1. U2Mo (P6/mmm): PBE magnetic moment 0.0 Bohr magnetons per atom
2. HfIr2 (Pnma): r²SCAN magnetic moment 0.0 Bohr magnetons per atom
3. CsScHfO4 (P-1): r²SCAN magnetic moment 0.0 Bohr magnetons per atom
4. Cu3AsS4 (I-42m): HSEsol magnetic moment 0.0 Bohr magnetons per atom